DFT results

Measurements on undoped PtS2 (P-3m1) find a band gap of 0.95 eV.
Q: What does HSE06 give for Na substituting for Pt in 1T-PtS2 (P-3m1) (1 in 9)?
A: The calculated width of the largest electronic gap close to EF is 0.464 eV and the calculated HOMO-LUMO energy gap ΔEHL is 0.000 eV.

Q: What does PBEsol give for a (100) film of MoB (approximately 8 Å thick, with W on the outermost Mo sites)?
A: The density of states within about 0.2 eV of the Fermi energy is 0.578 states/eV per atom.